{"compound": "orthorhombic Al2 N1 P1", "space_group": "Pmn21, No. 31", "system": "+3% biaxial strain in the (001) plane", "method": "DFT (LDA)", "remark": "doubtful: the gap is so narrow that the bands may be crossed or inverted", "theoretical minimum vertical band gap [eV]": 0.142}
{"compound": "VPb2Cl6", "space_group": "C2/m", "method": "r²SCAN+rVV10", "lowest ω_opt(Γ) (< 0 if imaginary) [1/cm]": 39.06}
{"compound": "monoclinic Ge2 O9 Si2 Sn1", "space_group": "C2, No. 5", "method": "DFT-PBEsol", "remark": "doubtful", "directional harmonic mean hole mass ⟨1/m_h*⟩⁻¹ [m0]": 2.831}
{"compound": "Ni3In2Se2", "space_group": "R-3m", "system": "at 16 GPa", "method": "SevenNet-0 (machine-learned potential)", "lowest ω_opt(Γ) (< 0 if imaginary) [1/cm]": 31.54}
{"compound": "BaSrLuBiO6", "space_group": "F-43m", "method": "DFT (LDA)", "remark": "doubtful", "directional harmonic mean hole mass ⟨1/m_h*⟩⁻¹ [m0]": 0.879}
{"compound": "CsKLi2S2", "space_group": "P4mm", "method": "DFT-PBEsol", "bulk elastic modulus [GPa]": 21}
{"compound": "tetragonal Nb-Mn compound Nb5Mn", "space_group": "P4/mmm, No. 123", "method": "WC", "theoretical band gap [eV]": 0.0}
{"compound": "cubic Zr-Au-Al compound ZrAuAl", "space_group": "F-43m, No. 216", "system": "+1% biaxial strain in the (001) plane", "method": "DFT-PBEsol", "E(ε) − E(0) [meV atom⁻¹]": 2.367, "average in-plane normal stress (+ tensile, − compressive) [GPa]": 1.871}
{"compound": "monoclinic Cs1 H4 N2 Rb1", "space_group": "Pm, No. 6", "system": "+1.5% biaxial strain in the (001) plane", "method": "DFT-PBEsol", "volume per atom [A^3/atom]": 16}
{"compound": "orthorhombic lithium stannate", "space_group": "Cmc21, No. 36", "method": "DFT-PBEsol", "low-frequency dielectric constant": 8}
{"compound": "monoclinic yttrium aluminum gallium selenide Y6AlGaSe4", "space_group": "C2/m, No. 12", "method": "PET-MAD-S 1.6 (machine-learned potential)", "transverse sound velocity v_t of the polycrystalline aggregate [km/s]": 2.932, "elastic Debye temperature θ_D [K]": 329.6}
{"compound": "rhombohedral lithium nickel telluride LiNiTe2", "space_group": "R-3m, No. 166", "method": "DFT-r2SCAN", "remark": "doubtful: two programs disagree under PBEsol", "c [Å]": 20.62}
{"compound": "CaPb2Br6", "space_group": "R-3m", "method": "SOGGA", "remark": "doubtful", "directional harmonic mean hole mass ⟨1/m_h*⟩⁻¹ [m0]": 1.113}
{"compound": "tetragonal Mg-Zr-In compound Mg2ZrIn", "space_group": "P4/mmm, No. 123", "method": "DFT-PBEsol", "remark": "without LO-TO splitting", "highest Γ-point phonon frequency [1/cm]": 274}
{"compound": "monoclinic O4 S1 Sb4 Se1", "space_group": "Pm, No. 6", "method": "HSE06+D3(BJ)", "heat of formation [eV/atom]": -0.8}
{"compound": "monoclinic Au1 La1 O2 S1", "space_group": "P21, No. 4", "system": "-3.6% biaxial strain in the (001) plane", "method": "HSE12", "remark": "without LO-TO splitting", "highest Γ-point phonon frequency [1/cm]": 643}
{"compound": "tetragonal Br1 I1 K4 O1", "space_group": "I4mm, No. 107", "method": "SevenNet-l3i5 (machine-learned potential)", "single-crystal elastic constant C44 [GPa]": 1.34, "ν_H": 0.356, "isotropic aggregate V_P [km/s]": 2.731, "transverse sound velocity v_t of the polycrystalline aggregate [km/s]": 1.290, "elastic Debye temperature θ_D [K]": 132.9}
{"compound": "triclinic Cr1 F6 Ge1", "space_group": "P-1, No. 2", "system": "on the lattice of CuGeF6", "method": "DFT-r2SCAN", "theoretical band gap [eV]": 1.1}
{"compound": "tetragonal cadmium magnesium oxide CdMg4O5", "space_group": "I-4m2, No. 119", "system": "+2.25% shear strain between [001] and [100]", "method": "PET-OMAD-S+D3(BJ) (machine-learned potential)", "E(ε) − E(0) [meV atom⁻¹]": 1.084, "shear stress component [GPa]": 1.207}
{"compound": "monoclinic In1 La1 S1 Se1", "space_group": "Pm, No. 6", "system": "on the lattice of LaAlSeS", "method": "DFT-r2SCAN", "remark": "without LO-TO splitting", "highest Γ-point phonon frequency [1/cm]": 229}
{"compound": "trigonal sodium lithium zinc telluride NaLiZnTe2", "space_group": "P3m1, No. 156", "method": "DFT-PBEsol", "theoretical minimum vertical band gap [eV]": 0.876}
{"compound": "monoclinic C1 N2 Nb1 Ta2", "space_group": "Pm, No. 6", "system": "+1.5% shear strain between [100] and [010]", "method": "DFT-PBEsol", "DOS within ~0.2 eV of E_F [states/eV per atom]": 0.228, "E(ε) − E(0) [meV atom⁻¹]": 1.220, "shear stress component [GPa]": 2.287}
{"compound": "tetragonal calcium tungstate", "space_group": "I41/a, No. 88", "system": "+3% uniaxial strain along [001], other dimensions held", "method": "DFT-r2SCAN", "theoretical band gap [eV]": 4.6}
{"compound": "GeSb2Se2Te2", "space_group": "R-3m", "system": "-1% biaxial strain in the (10-10) plane", "method": "PET-OMat-S (machine-learned potential)", "volume per atom [A^3/atom]": 27}